PBE+D3(BJ) predicts that ordered Sn$_{0.5}$Ge$_{0.5}$Se$_{2}$ (P2/m, No. 10) (-1.5% (100) biaxial strain) (remark: doubtful) has a D(E) averaged from about 0.2 eV below to about 0.2 eV above E$_{F}$ of 0.141 states/eV per atom and a strain-induced change in total energy of 4.054 meV per atom. DFT-LDA gives AuAlNBr (R3m, No. 160) a D(E) averaged from about 0.2 eV below to about 0.2 eV above E$_{F}$ of 0.450 states/eV per atom and a ⟨v$_{F}$⟩ of 2.948 10⁵ m/s. DFT-LDA gives CdSnSSe (P4/mmm, No. 123) (in the unit cell of PbSnSSe) a D(E) averaged from about 0.2 eV below to about 0.2 eV above E$_{F}$ of 0.197 states/eV per atom and a ⟨v$_{F}$⟩ of 6.994 10⁵ m/s. DFT (PBEsol) gives SrGa2 (P6/mmm) (-1.5% uniaxial strain along [1-100]) a D(E) averaged from about 0.2 eV below to about 0.2 eV above E$_{F}$ of 0.437 states/eV per atom, a ⟨v$_{F}$⟩ of 5.646 10⁵ m/s, a strain-induced change in total energy of 2.073 meV per atom and a uniaxial stress (tension positive) of -1.791 GPa. DFT-LDA predicts that tellurium (Pm$\bar{3}$m, No. 221) (-1% (001) biaxial strain) has a D(E) averaged from about 0.2 eV below to about 0.2 eV above E$_{F}$ of 0.539 states/eV per atom, a ⟨v$_{F}$⟩ of 16.10 10⁵ m/s, a strain-induced change in total energy of 2.541 meV per atom and a ⟨σ$_{∥}$⟩ (tension positive) of -1.402 GPa. DFT (PBE) gives Fe$_{3}$Sn (Pm$\bar{3}$m, No. 221) a D(E) averaged from about 0.2 eV below to about 0.2 eV above E$_{F}$ of 0.791 states/eV per atom, a ⟨v$_{F}$⟩ of 3.002 10⁵ m/s, a spin polarisation near the Fermi level of -21.47 %, a G$_{VRH}$ of 59.23 GPa, an isotropic Young's modulus in the Voigt–Reuss–Hill (VRH) scheme of 153.3 GPa and a C11 of 166.7 GPa. DFT-LDA predicts that NiAgIn (P3m1, No. 156) has a D(E) averaged from about 0.2 eV below to about 0.2 eV above E$_{F}$ of 0.463 states/eV per atom. DFT (PBEsol) gives AlMoCo4 (F-43m) a D(E) averaged from about 0.2 eV below to about 0.2 eV above E$_{F}$ of 1.350 states/eV per atom, a spin polarisation near the Fermi level of -9.77 % and a maximum atom-resolved spin moment of 0.221 Bohr magnetons. PW91 gives elemental selenium (Pmc2$_{1}$, No. 26) (under 4.5 GPa pressure) a D(E) averaged from about 0.2 eV below to about 0.2 eV above E$_{F}$ of 0.451 states/eV per atom and a ⟨v$_{F}$⟩ of 11.99 10⁵ m/s. r2SCAN meta-GGA gives Hf$_{3}$PtSi$_{4}$ (Pm, No. 6) a D(E) averaged from about 0.2 eV below to about 0.2 eV above E$_{F}$ of 0.312 states/eV per atom. DFT (PBE) predicts that Ag3Cu3Al2 (R-3m) (-2.4% biaxial strain in the (0001) plane) (remark: doubtful: the k-mesh, or the interpolation on it, may be too coarse) has a D(E) averaged from about 0.2 eV below to about 0.2 eV above E$_{F}$ of 0.270 states/eV per atom. DFT (PBE) predicts that ordered Ni$_{2}$In$_{0.5}$Ga$_{0.5}$ (P$\bar{6}$m2, No. 187) (remark: doubtful) has a D(E) averaged from about 0.2 eV below to about 0.2 eV above E$_{F}$ of 0.517 states/eV per atom.